DFT results

TiRuCoGa (F-43m), at 8 GPa
functional: HSE06
remark: without LO-TO splitting
ω$_{max}$(Γ): 291 cm-1

Al2GeSe (I-42d), +1% biaxial strain in the (001) plane
functional: r2SCAN
remark: without LO-TO splitting
ω$_{max}$(Γ): 390 cm-1

orthorhombic Ta$_2$Nb$_2$Mo$_3$Pt (Pmmm, no. 47)
functional: PBEsol
B$_0$: 244 GPa

ZnInNO (Pmc21)
functional: rVV10
remark: doubtful: the gap is so narrow that the bands may be crossed or inverted
computed smallest direct gap: 0.110 eV

cubic InGa$_3$Sb$_4$ (P-43m, no. 215)
functional: PBEsol0
computed VBM–CBM gap: 1.14 eV
measured: Ga0.75In0.25Sb (alloy, F-43m): band gap 0.5 eV (polycrystal, 300 K, electrical and optical)

β1-Cu$_3$Al
functional: vdW-DF3-opt2
computed VBM–CBM gap: 0.00 eV

TaTiB4 (P6/mmm)
functional: r2SCAN
ρ$_{calc}$: 8.557 g/cm3
average nearest-neighbor distance ⟨d$_{NN}$⟩: 1.978 Å
unit-cell parameter a: 3.059 Å
unit-cell edge length c: 6.513 Å
avg. NN distance at the Ta site (12 neighbors): 2.432 Å

tetragonal MnFe$_2$Pd$_3$ (P4/mmm, no. 123), on the lattice of MnFe2Co3
functional: vdW-DF-C09
total magnetic moment per atom: 1.71 Bohr magnetons per atom

monoclinic Mg$_2$Zn$_4$S$_2$TeSe$_3$ (C2, no. 5)
functional: HSE06
computed VBM–CBM gap: 2.54 eV

MgZrRu4 (F-43m)
functional: PET-OMat-S (machine-learned potential)
polycrystalline longitudinal sound velocity: 5.287 km/s
transverse acoustic velocity v$_T$ in polycrystalline form: 2.117 km/s
Debye temperature (elastic): 281.7 K

monoclinic Hf$_2$SnS$_4$TeSe (Cm, no. 8), +1.12% shear strain between [100] and [010]
functional: rVV10
mean density of states in a window of roughly ±0.2 eV centred on E$_F$: 0.243 states/eV per atom
energy difference ΔE with respect to the unstrained lattice: 0.099 meV atom⁻¹
shear stress τ: 0.110 GPa

monoclinic Hf$_2$ZrTaTi$_8$ (C2/m, no. 12)
functional: r²SCAN+SOC
remark: doubtful: it includes the strain energy of another functional's geometry
formation energy referenced to the Immm phases of HfZrTi$_4$ and HfTaTi$_4$: 4.179 meV atom⁻¹